Crystal, Symmetry, Functional, Remark, Mixing energy relative to ScAuSn and ScAuZn in the P-62m structure [meV atom⁻¹]
Sc3Au3ZnSn2, Amm2, vdW-DF3-opt2, doubtful: it includes the strain energy of another functional's geometry, -39.80